[transition-state theory on r²SCAN+rVV10] amorphous SiO2 with 4.1 OH per nm², reaction O-[C6H12BO2]* + MoCl5 → O-MoCl4* + [C6H12BO2]Cl at a full inhibitor layer of pinacolborane (bound by HBpin + H* → BC6H12O2* + H2; 2.8 per nm²), 1.45 nm² cell, gas at 10 Pa (remark: not checked against measurements; one patch of a glass that a learned potential made; the reference layer relaxed to a lower form; the slab has a lower form; with estimated vibrations): Arrhenius activation energy of the reaction from the adsorbed state at 400 °C = 2.06 eV, log10 A (s⁻¹), reaction from the adsorbed state, 400 °C = 12.2, log10 of the rate constant from the adsorbed state in s⁻¹ at 400 °C = -3.2, log10 of the rate constant of the reverse reaction in s⁻¹ at 400 °C = 7.2, decadic logarithm of the reaction probability per incident molecule at 400 °C = -16.2